[r²SCAN] CoRu2Si3 (space group P212121): average formation energy E_f for a vacancy set = 1.47 eV
[r²SCAN] Zr4Mn5Ni3 (space group Amm2): largest atomic magnetic moment = 3.25 Bohr magnetons, saturation magnetisation μ_0M_s = 0.47 T, unsigned degree of spin polarisation at E_F = 9 %, energetic preference for ferromagnetism over the lowest-lying alternative ordering = -96 meV per magnetic atom
[r²SCAN] Pd2S (space group P-3m1): modulus of rigidity = 40 GPa, E-modulus = 109 GPa
[r²SCAN] Mg16Ge10Si6AsN31 (space group P1): high-frequency dielectric constant ε_∞ (r2SCAN) = 4.63
[RPBE] MgCrTi2N4 (space group I-4m2), (100) facet, slab: large: DFT-RPBE adsorption energy E_ads of H = 0.03 eV, RPBE-calculated adsorption energy E_ads for OH = -0.37 eV, RPBE adsorption energy difference ΔE_H − ΔE_OH = 0.40 eV
[r²SCAN] KSr4P2I3 (space group P-3m1): density = 3.80 g/cm³, signed distance to the hull of all other phases (positive above) = 13 meV atom⁻¹, cohesive energy = 3.53 eV per atom
[r2SCAN+rVV10] CsLa2YTe4 (space group R-3m), (0001) facet: work function = 1.53 eV
[HSE] Ge2SiO6 (space group P42/mnm): computed smallest valence-to-conduction band separation at the same k-point = 4.73 eV
[r²SCAN] Pt5Ga2Si8 (space group I4/m): bulk elastic modulus = 164 GPa
[r²SCAN] AlZr3GeSiSe3 (space group Pmn21): bulk elastic modulus = 112 GPa
[r²SCAN] Ir2Ga2Si (space group Pbcn): bulk elastic modulus = 195 GPa
[r²SCAN] thorium pyrophosphate (space group Pca21): V/N = 17.5 Å³/atom
[r2SCAN+U] Ni27Os2O30 (space group P-1), (010) facet, on: cation (remark: with the H2O split): E_ads (H2O, metal/metalloid ion site) = -1.79 eV, cation-site adsorption energy of CO relative to that of H2O = 0.17 eV
[band alignment in G0W0 (on r2SCAN's bands)] Ba3H2Si2O6 (space group R-3m), (01-15) facet: ionisation energy of the most stable surface (G₀W₀) = 7.24 eV, one-shot GW electron affinity at the most stable facet = 0.24 eV
[r²SCAN] TiPtGa (space group P63/mmc), (0001) surface: non-dissociative CH4 adsorption energy with the r2SCAN functional = -0.21 eV
[r2SCAN+U+rVV10] Cs2Y2Ti3O10 (space group C2/c): modulus of rigidity = 47 GPa, E-modulus = 118 GPa